* defect chalcopyrite CdIn<sub>2</sub>Se<sub>4</sub>: r²SCAN formation enthalpy -0.74 eV atom⁻¹